Calculated properties

Compound, System, Method, Remark, Result
gaseous RuF2(CO), name: carbonyldifluororuthenium, G0W0@ωB97X-D3(BJ)//ωB97X-D3(BJ), not checked against measurements, "binding energy of occupied level 13 (counted from the highest, with levels of like energy grouped) 15.9 eV; binding energy of occupied level 14 (counted from the highest, with levels of like energy grouped) 17.0 eV; binding energy of occupied level 15 (counted from the highest, with levels of like energy grouped) 17.1 eV; binding energy of occupied level 16 (counted from the highest, with levels of like energy grouped) 20.0 eV; binding energy of occupied level 17 (counted from the highest, with levels of like energy grouped) 34.7 eV; binding energy of occupied level 18 (counted from the highest, with levels of like energy grouped) 35.8 eV"
gaseous IrO4, name: iridium tetroxide, G0W0@ωB97X-D3(BJ)//ωB97X-D3(BJ), not checked against measurements, "binding energy of occupied level 13 (counted from the highest, with levels of like energy grouped) 31.2 eV"
gaseous CoMe(CO), name: carbonyl(methyl)cobalt, G0W0@ωB97X-D3(BJ)//ωB97X-D3(BJ), not checked against measurements, "binding energy of occupied level 13 (counted from the highest, with levels of like energy grouped) 16.6 eV; binding energy of occupied level 14 (counted from the highest, with levels of like energy grouped) 19.7 eV; binding energy of occupied level 15 (counted from the highest, with levels of like energy grouped) 20.8 eV; binding energy of occupied level 16 (counted from the highest, with levels of like energy grouped) 35.6 eV"
gaseous Ru(CO)3(tBu-dad), "name: tricarbonyl(1,4-di-tert-butyl-1,4-diazabutadiene)ruthenium", G0W0@ωB97X-D3(BJ)//ωB97X-D3(BJ), not checked against measurements, "binding energy of occupied level 13 (counted from the highest, with levels of like energy grouped) 13.9 eV; binding energy of occupied level 14 (counted from the highest, with levels of like energy grouped) 14.6 eV; binding energy of occupied level 15 (counted from the highest, with levels of like energy grouped) 14.7 eV; binding energy of occupied level 16 (counted from the highest, with levels of like energy grouped) 15.0 eV; binding energy of occupied level 17 (counted from the highest, with levels of like energy grouped) 15.0 eV; binding energy of occupied level 18 (counted from the highest, with levels of like energy grouped) 15.3 eV"